First-principles data

[DFT (PBEsol)] Al4Sb3As (P-43m): hole eff. mass (directional harmonic avg.) = 0.160 mₑ
[r2SCAN+rVV10] beta-CdH2O2, ε_[11-20] = +3%, uniaxial: hole eff. mass (directional harmonic avg.) = 1.144 mₑ, elastic strain energy = 2.189 meV atom⁻¹, tension-positive uniaxial stress = 2.591 GPa
[DFT (PBEsol)] Ti2SrBaO6 (I4mm), +2.4% (001) biaxial strain, out-of-plane dimension fixed (remark: doubtful): hole eff. mass (directional harmonic avg.) = 1.192 mₑ
[DFT (LDA)] Al4P3As (I-42m): hole eff. mass (directional harmonic avg.) = 0.317 mₑ, G_Hill = 47.71 GPa, Young's modulus (Voigt–Reuss–Hill average) = 120.6 GPa, single-crystal elastic constant C11 = 128.2 GPa, single-crystal elastic constant C12 = 63.37 GPa
[DFT (PBEsol)] VCu2KSe4 (Ama2) (remark: doubtful): hole eff. mass (directional harmonic avg.) = 0.895 mₑ
[DFT (PBEsol)] Sn2ZrBa3O9 (P4/mmm), +2.4% (001) biaxial strain (remark: doubtful): hole eff. mass (directional harmonic avg.) = 1.165 mₑ
[DFT (PBEsol)] CoYO3 (R-3c) (remark: doubtful: the gap is so narrow that the bands may be inverted): hole eff. mass (directional harmonic avg.) = 2.508 mₑ
[DFT (LDA)] HgCd4Te5 (Imm2): hole eff. mass (directional harmonic avg.) = 0.095 mₑ